1. triclinic YbS2Cl2 (space group P-1): r2SCAN+rVV10 states at the Fermi level per eV per atom of its element (Yb 5d) 0.031, states at the Fermi level per eV per atom of its element (Yb 4f) 4.25, states at the Fermi level per eV per atom of its element (S 3p) 0.27, states at the Fermi level per eV per atom of its element (Cl 3p) 0.036
2. trigonal Ag10In6Ga (space group P-31m): DFT (r2SCAN) plasma frequency 5.63 eV, rms Fermi velocity 9.52 ×10⁵ m/s, resistivity times mean free path 15.9 ×10⁻¹⁶ Ω m², lowest plasma frequency 4.99 eV, highest plasma frequency 5.93 eV, resistivity times mean free path along best axis 14.5 ×10⁻¹⁶ Ω m²
3. monoclinic Zr4SiSb7 (space group Pm): DFT (r2SCAN) formation energy -0.63 eV per atom
4. Zr2TiAu (space group P42/mmc): DFT (r2SCAN) calculated band gap 0.00 eV
5. tetragonal Mg3Pd2Au (space group P4/mmm): DFT (r2SCAN) formation energy -0.68 eV per atom
6. KCu2CrCl8 (space group P-1): hybrid DFT (HSE06) sizes of the largest moments within atomic spheres (Cr) 2.76 μB, sizes of the largest moments within atomic spheres (Cu) 0.66 μB, sizes of the largest moments within atomic spheres (Cl) 0.14 μB
7. cubic YAu5 (space group F-43m): DFT (r2SCAN) wavelength (dip in reflectance) 610 nm, reflectance (dip in reflectance) 53 %
8. orthorhombic HgSe (mercury selenide) (space group Pnma): r2SCAN+rVV10 shifted to the HSE06 gap refractive index at long wavelengths 3.13, electronic permittivity 9.80, refractive index at 589 nm 3.42, birefringence at long wavelengths 0.638, birefringence at 589 nm 0.097, onset of direct absorption at 1 per μm 0.79 eV [expt.: HgSe (F-43m): refractive index = 3.46 (at 589 nm); HgSe (cubic, F-43m): electronic permittivity = 11]
9. cubic Nb2CrRu (space group Fm-3m): DFT (r2SCAN) plasma frequency 4.19 eV, rms Fermi velocity 5.18 ×10⁵ m/s, resistivity times mean free path 15.8 ×10⁻¹⁶ Ω m²
10. tetragonal TlCdClF2 (space group P4mm): hybrid DFT (HSE06) calculated band gap 3.66 eV
11. monoclinic ordered Cs0.5Rb0.5RuS2 (space group Cm): r2SCAN+rVV10 hole mass (at 10° from c) 3.0 m_e, hole mass (along b) 3.4 m_e, hole mass (at 10° from the normal to the bc plane) 8.8 m_e
12. orthorhombic Mo2CoPt (space group Pmmm): DFT (r2SCAN) interband ε2 (0.5 eV) 111, interband ε2 (0.75 eV) 70, interband ε2 (1 eV) 57, interband ε2 (1.25 eV) 58, interband ε2 (1.5 eV) 50, interband ε2 (2 eV) 37